r²SCAN gives a neutral Cr vacancy in Mg3Cr2Al18 (Fd-3m) (Cr-rich) an E_f (unrelaxed) of 1.77 eV and a change in total magnetic moment of -2 Bohr magnetons.

r²SCAN gives the (100) surface of LaAg8Al4 (I4/mmm) (ending in LaAg4 over Ag) a vacuum work function of 3.69 eV.

r2SCAN+U predicts that a chemically disordered alloy of NixMg1−xTa2O6 (x = 0.333) (P4_2/mnm, tetragonal) has a V/N of 11.4 Å3/atom.

r2SCAN with HSE06 band edges predicts that Vac_In in Ag2InBS4 (I-4, tetragonal) has a no. of unpaired e⁻ (charge +1) of 0.00, a no. of unpaired e⁻ (charge 0) of 1, a no. of unpaired e⁻ (charge -1) of 0.00 and a no. of unpaired e⁻ (charge -3) of 0.00.

r²SCAN gives the (114) surface of PbZr3O8 (I-42m) (ending in half a plane of O over 2 O (out of 3 O) and PbZr, from the bulk band edges) an electron affinity of 5.22 eV.

r2SCAN with HSE06 band edges gives H_i in Au3ScO6 (P-1, triclinic) (Δμ from equilibrium with the host's decomposition products) (remark: further charges may be stable) a formation energy ΔEf with the Fermi level at the center of the bandgap of 0.64 eV.

r²SCAN predicts that the chromium tetraphosphide (13-1) surface (C2/c, monoclinic) (terminated by P over 2 P) has an outward displacement of the outermost P atoms relative to the slab centre of 0.10 Å.

r²SCAN predicts that the (11-20) surface of ZrMoP (P-62m) (ending in Mo over 2 Zr and, on the other side, ending in 2 Mo over 3 P) has a mean specific surface energy of 2.51 J/m^2 and an average of the principal surface stresses (mean of both faces, tension positive) of 1.7 N/m.

r²SCAN predicts that the NiV4S8 (20-1) surface (C2/m, monoclinic) (terminated by S over 2 S, S and 3 V and, on the other side, terminated by Ni over S, 2 S, S and V) has a mean specific surface energy of 0.41 J/m^2 and an average of the principal surface stresses (mean of both faces, tension positive) of -0.2 N/m.

HSE predicts that Pb_i in β-lead(II) oxide (Pbcm, orthorhombic) (remark: further charges may be stable) has a (1+/0) level relative to the valence band maximum of 2.19 eV and a (1+/0) level's depth below the conduction band minimum of 0.77 eV.

r2SCAN+U predicts that 2H delafossite silver cobalt oxide has a calculated bandgap of 1.74 eV.

HSE predicts that the Ca2W3O8 (22-3) surface (Cm, monoclinic) (terminated by Ca2WO4 (out of Ca2W3O8) over Ca2W3O8, from the bulk band edges) has an electron affinity of 2.14 eV.